{"compound": "hexagonal gallium mononitride", "system": "interstitial tungsten atom (W_{i}), charge +2, spin 1, about Cs symmetry, nucleus: Ga with 4 N at 1.91 to 2.00 Å, 2.86 Å from the atom with the most spin", "method": "r²SCAN on HSE06 geometries", "remark": "the isotropic part lacks core polarization; in a test radical the isotropic part was over 25% off the all-electron value", "gallium-69 contact hyperfine constant [MHz]": 52.4, "anisotropic part (A∥ − a_iso)/2 of the ⁶⁹Ga hyperfine interaction [MHz]": 2.38}